Simulation summary

With r2SCAN+rVV10, we obtain for polar orthorhombic Hf0.5Zr0.5O2 (space group 29) with cation-site Mg at 3.12% and compensating O vacancies on 1.56% of the O sublattice (zero stress, single Zr16Hf15MgO63 SQS, homogeneous polarization switching via Pbcm, O ions crossing the cation planes) (remark: not checked against measurements) a switching barrier of 143.6 meV per formula unit, an energy of the reversed state relative to the start, with the dopants left in place of 0.7 meV per formula unit and a spontaneous polarization (half the charge switched along c) of 66.3 μC/cm².

Calculations on an O atom (bonded to 3 In and 1 Ga; 3.89 Å from the defect) at interstitial H (charge +1; as a hydroxyl; nearest metals Zn at 2.3 Å, Ga at 2.4 Å, Zn at 2.4 Å, In at 2.6 Å and Zn at 2.7 Å) in amorphous InGaZnO4 generated with a cooling rate of 3 K/ps with LAK on r2SCAN geometries (remark: such values missed their lab check; a learned potential made the glass) yield a quadrupole coupling C_Q of ¹⁷O of -2.82 MHz.